Task: estimate the HSE06 result for tetragonal PdCu4 (space group P42/m, #84).
Answer: calculated band-gap energy 0.00 eV

Q: What does r2SCAN give for tetragonal LaBi (space group P4/mmm, #123)?
A: The mean atomic volume is 32.4 Å3/atom.